First-principles data

Calculations on a neutral N interstitial in SrMg6Al2 in P4/mmm (72-atom cell) with optB88-vdW yield a density of states within about 0.4 eV of the Fermi level of 0.453 states/eV per atom.